Computed values

At the vdW-DF2 level, chromium gallium carbide (P6$_3$/mmc, hexagonal) shows a modulus of elasticity in shear (isotropic) of 84.0 GPa, an isotropic Young's modulus of 206 GPa, a Poisson's ratio (polycrystalline average) of 0.229, an elastic constant C$_{11}$ of 230 GPa, an elastic constant C$_{12}$ of 61.7 GPa and an elastic constant C$_{13}$ of 79.8 GPa.
According to SCAN, tetragonal caesium superoxide has a formation enthalpy of -0.97 eV per atom. In experiments on it, the formation enthalpy is -1.02 eV/atom (298 K).